PBEsol gives Si: the Si(001) surface with 1 B, 2 Cl and 3 Si added, structure f34f25 an energy relative to the initial configuration of -0.38 eV.